Computed values

[DFT (r2SCAN)] Hf₄PtAl in I422: imaginary part of the dielectric constant due to interband transitions at 3 eV = 14, imaginary part of the dielectric constant due to interband transitions at 5 eV = 7.3